DFT results

La3CuSiSe7 (P63) by AM05 (remark: doubtful: it includes the strain energy of another functional's geometry) => E_form -1.4 eV/atom
VCo3Ni2 (C2/m) by r2SCAN (remark: doubtful) => E_form -0.1 eV/atom
Zr2TiN (Immm) by LDA (remark: doubtful: it includes the strain energy of another functional's geometry) => E_form -1.2 eV/atom
LuHOSe (P21/m) by MACE-MPA-0+D3(BJ) (machine-learned potential) => E_form -2.1 eV/atom
SrCaHgAs2 (Cmc21) by r2SCAN+SOC (remark: doubtful: it includes the strain energy of another functional's geometry) => E_form -1.1 eV/atom
Zr5Ag (P4/mmm) by PET-OMat-S (machine-learned potential) => E_form 0.0 eV/atom
MgZnGaPN4 (Pc) by r2SCAN => E_form -0.8 eV/atom
Ta2Mo3Fe (R-3m) by SevenNet-0 (machine-learned potential) => E_form -0.1 eV/atom
Sr2Sb2O7 (Cmc21) by LDA (remark: doubtful: it includes the strain energy of another functional's geometry) => E_form -2.3 eV/atom
CsK2At3 (P-3m1) by PBEsol => E_form -1.5 eV/atom
orthorhombic ZnGeN2 (Pna21) by SevenNet-0 (machine-learned potential) => E_form -0.2 eV/atom
Y3AgZn2 (P4/mmm) by WC (remark: doubtful: it includes the strain energy of another functional's geometry) => E_form -0.3 eV/atom
Ba2SnBi2 (Immm) by r2SCAN+SOC => E_form -0.8 eV/atom
Al6PAs5 (C2) by PBEsol => E_form -0.5 eV/atom
Y3Ag8 (C2/m) by r2SCAN => E_form -0.2 eV/atom
Mn2TiS4 (C2/m) by r2SCAN (remark: doubtful: it includes the strain energy of another functional's geometry) => E_form -1.1 eV/atom
Co4Fe3Ni (P-6m2) by SevenNet-l3i5 (machine-learned potential) => E_form -0.1 eV/atom
MoPd7Rh (Fmm2) by MACE-MPA-0 (machine-learned potential) => E_form -0.1 eV/atom
CsAgF3 (I4/mcm) by r2SCAN => E_form -2.1 eV/atom
In5NP3As (Cm) by LDA (remark: doubtful: it includes the strain energy of another functional's geometry) => E_form -0.1 eV/atom
AgSn2Bi (P21/m) by PBEsol => E_form 0.0 eV/atom
CuGaTeS (Cc) by WC (remark: doubtful: it includes the strain energy of another functional's geometry) => E_form -0.4 eV/atom
VPt8 (I4/mmm) by PET-OMat-S (machine-learned potential) => E_form -0.3 eV/atom
SrMgHfZrSb4 (P-1) by PBEsol => E_form -0.6 eV/atom